| Formula | Case | Method | Remark | Result |
|---|---|---|---|---|
| amorphous Al2O3 on amorphous InGaZnO4 | In atom (bonded to 5 O at 2.06 to 2.22 Å; 3.3 Å from the defect's centre; 1.3 Å into the amorphous InGaZnO4 from the interface) at an O vacancy with added S (charge +2; 0.7 Å into the amorphous InGaZnO4 from the interface) in a stack | r2SCAN ΔSCF on HSE06 geometries | atoms' shifts narrowly missed their lab check; one small model of the interface; includes a wider rearrangement of the stack; atoms move off their sites | In 3d BE shift (reference: mean peak position inside the amorphous InGaZnO$_4$, defect absent) 0.79 eV |
| amorphous In-Zn mixed oxide with a molar In-to-Zn ratio of 5:1 | In atom (with a share of the trapped electrons; neighbours O at 2.12, 2.14, 2.17 and 2.19 Å; nearest metal In at 3.05 Å; 2.12 Å from the defect) at an O vacancy (charge 0; the missing O was bonded to 2 In and 1 Zn; nearest metals In at 1.2 Å, In at 2.1 Å, Zn at 2.2 Å, Zn at 3.1 Å and In at 3.4 Å) | HSE06 ΔSCF on r2SCAN geometries | not checked against measurements; a learned potential made the glass | XPS chemical shift ΔE$_b$ of the In 3d level relative to its mean in the defect-free film -0.18 eV |
| amorphous In-Ga-Zn-O (In:Ga:Zn = 10:1:1) | In atom (with a share of the trapped electrons; neighbours O at 2.12, 2.12 and 2.14 Å; nearest metal Ga at 2.69 Å; 2.64 Å from the defect) at interstitial H (charge -1; as a hydroxyl; nearest metals In at 2.6 Å, In at 2.6 Å, In at 2.8 Å, In at 2.9 Å and Zn at 2.9 Å) | HSE06 ΔSCF on r2SCAN geometries | not checked against measurements; a learned potential made the glass; metals trap two of the electrons, and in HSE06 such forms are almost never as stable as charge +1; includes a lasting rearrangement of the glass; without the cell's charged background, about 0.2 eV higher per unit of positive charge | XPS chemical shift ΔE$_b$ of the In 3d level relative to its mean in the defect-free film -0.28 eV |
| amorphous In-Zn mixed oxide with a molar In-to-Zn ratio of 1:2 | In atom (with a share of the trapped electrons; neighbours O at 2.22, 2.23 and 2.26 Å; nearest metal Zn at 2.87 Å; 4.03 Å from the defect) at an O vacancy holding one H (charge -1; as H on metal; the missing O was bonded to 4 Zn; nearest metals Zn at 1.7 Å, Zn at 1.8 Å, Zn at 2.3 Å, Zn at 3.2 Å and Zn at 3.4 Å) | HSE06 ΔSCF on r2SCAN geometries | not checked against measurements; a learned potential made the glass; it may ionize in a larger cell; metals trap two of the electrons, and in HSE06 such forms are almost never as stable as charge +1; includes a lasting rearrangement of the glass; without the cell's charged background, about 0.2 eV higher per unit of positive charge | XPS chemical shift ΔE$_b$ of the In 3d level relative to its mean in the defect-free film -0.26 eV |
| amorphous In-Ga-Zn-O (In:Ga:Zn = 2:3:1) | In atom (with a share of the trapped electrons; neighbours O at 2.13, 2.14, 2.17 and 2.19 Å; nearest metal In at 2.72 Å; 1.77 Å from the defect) at an O vacancy (charge 0; the missing O was bonded to 3 In; nearest metals In at 1.8 Å, In at 2.0 Å, In at 2.5 Å, Zn at 3.4 Å and Ga at 3.5 Å) | HSE06 ΔSCF on r2SCAN geometries | not checked against measurements; a learned potential made the glass | XPS chemical shift ΔE$_b$ of the In 3d level relative to its mean in the defect-free film -0.12 eV |
| bilayer of a-HfO$_2$ on top of a-In$_2$O$_3$ | In atom (bonded to 5 O at 2.07 to 2.18 Å; 2.6 Å from the defect's centre; 2.4 Å into the amorphous In2O3 from the interface) at an O vacancy (charge +2; at the interface) in a stack | HSE06 ΔSCF | atoms' shifts narrowly missed their lab check; one small model of the interface; includes a wider rearrangement of the stack | In 3d BE shift (reference: mean peak position inside the amorphous In$_2$O$_3$, defect absent) -0.09 eV |
| amorphous In-Ga-Zn oxide (In:Ga:Zn = 2:1:3) | In atom (with a share of the trapped electrons; neighbours O at 2.08, 2.19, 2.25 and 2.64 Å; nearest metal Ga at 2.58 Å; 3.75 Å from the defect) at interstitial H (charge -1; as a hydroxyl; nearest metals Zn at 2.4 Å, Ga at 2.5 Å, Ga at 2.5 Å, Ga at 2.6 Å and Zn at 3.3 Å) | HSE06 ΔSCF on r2SCAN geometries | not checked against measurements; a learned potential made the glass; metals trap two of the electrons, and in HSE06 such forms are almost never as stable as charge +1; includes a lasting rearrangement of the glass; without the cell's charged background, about 0.2 eV higher per unit of positive charge | XPS chemical shift ΔE$_b$ of the In 3d level relative to its mean in the defect-free film -0.36 eV |
| InP | Hf$_{\mathrm{In}}$, charge +1, atom: In with 4 P at 2.55 to 2.60 Å, 4.2 Å from the defect | r2SCAN ΔSCF | such values missed their lab check, which had only other elements; one k-point can split like atoms by about 0.3 eV | In 3d core-level shift (CLS) referenced to the ideal bulk crystal 0.29 eV; initial-state In 3d binding-energy shift with respect to the pristine crystal 0.30 eV; screening contribution to the In 3d binding-energy shift with respect to the pristine crystal -0.01 eV |
| CdTe | nearest-neighbor In$_{\mathrm{Cd}}$–As$_{\mathrm{Te}}$ pair, charge 0, atom: In with 1 As at 2.59 Å and 3 Te at 2.87 Å, part of the defect | HSE06 ΔSCF on r2SCAN geometries | such values missed their lab check, which had only other elements | In 3d core-level binding energy shift relative to substitutional In on the Cd site in charge state +1 -0.59 eV |
| amorphous InGaZnO4 (cooled at 3 K/ps) | In atom (with a share of the trapped electrons; neighbours O at 2.18, 2.29, 2.35 and 2.51 Å; nearest metal Zn at 2.63 Å; 2.6 Å from the defect) at interstitial H (charge -1; as a hydroxyl; nearest metals Zn at 2.5 Å, In at 2.5 Å, Zn at 2.5 Å, In at 2.6 Å and Zn at 2.6 Å) | r2SCAN ΔSCF | not checked against measurements; a learned potential made the glass; it may ionize in a larger cell; metals trap two of the electrons, and in HSE06 such forms are almost never as stable as charge +1; includes a lasting rearrangement of the glass; without the cell's charged background, about 0.2 eV higher per unit of positive charge | XPS chemical shift ΔE$_b$ of the In 3d level relative to its mean in the defect-free film -0.37 eV |
| amorphous In-Ga-Zn-O (In:Ga:Zn = 4:1:1) | In atom (neighbours O at 2.05, 2.07, 2.16, 2.19 and 2.29 Å; nearest metal In at 3.16 Å; 1.97 Å from the defect) at an O vacancy (charge +2; the missing O was bonded to 4 In; nearest metals In at 2.0 Å, In at 2.3 Å, In at 2.5 Å, In at 2.6 Å and In at 3.1 Å) | HSE06 ΔSCF on r2SCAN geometries | not checked against measurements; a learned potential made the glass; includes a lasting rearrangement of the glass; without the cell's charged background, about 0.2 eV higher per unit of positive charge | XPS chemical shift ΔE$_b$ of the In 3d level relative to its mean in the defect-free film 0.35 eV |
| amorphous In-Zn mixed oxide with a molar In-to-Zn ratio of 1:1 | In atom (with a share of the trapped electrons; neighbours O at 2.08, 2.11 and 2.28 Å; nearest metal In at 2.82 Å; 3.17 Å from the defect) at interstitial H (charge -1; as a hydroxyl; nearest metals In at 2.6 Å, In at 2.7 Å, In at 3.2 Å, In at 3.2 Å and In at 3.4 Å) | HSE06 ΔSCF on r2SCAN geometries | not checked against measurements; a learned potential made the glass; it may ionize in a larger cell; metals trap two of the electrons, and in HSE06 such forms are almost never as stable as charge +1; without the cell's charged background, about 0.2 eV higher per unit of positive charge | XPS chemical shift ΔE$_b$ of the In 3d level relative to its mean in the defect-free film -0.36 eV |